First-principles data

According to r2SCAN+rVV10, RuO4 adsorbed on a full inhibitor layer of methanesulfonic acid (bound by MeSO3H + NH2* → CH3SO3* + NH3; 3.4 per nm²), less one molecule per cell, on a-Si₃N₄ slab terminated by NH₂ (4.3 nm⁻²) and NH (4.3 nm⁻²) (slab cell with a surface area of 1.16 nm²) (remark: one patch of a glass that a learned potential made; the slab has a lower form) has a minimum interatomic distance between O of the adsorbed molecule and H of the substrate surface of 2.24 Å, a precursor Ru height above the top non-hydrogen atom of the undisturbed layer of -0.7 Å and a net Bader charge of the adsorbed molecule of -0.18 e. According to r2SCAN+rVV10, (cyclopentadienyl)trimethoxohafnium adsorbed on a full inhibitor layer of bis(dimethylamino)dimethylsilane (bound by SiMe2(NMe2)2 + H* → SiC4H12N* + C2H7N; 2.1 per nm²) on amorphous SiO₂ surface with an OH density of 4.1 nm⁻² (slab cell with a surface area of 1.45 nm²) (remark: one patch of a glass that a learned potential made; the slab has a lower form) has a minimum interatomic distance between O of the adsorbed molecule and H of the substrate surface of 1.66 Å, a precursor Hf height above the top non-hydrogen atom of the undisturbed layer of 0.3 Å and a net Bader charge of the adsorbed molecule of 0.04 e.